SiO2 (001) (I-42d) on a fcc Cu (100) substrate by r²SCAN+rVV10 (remark: this method missed its lab check) -> static dielectric constant ε_⊥ of the film perpendicular to its plane 4.04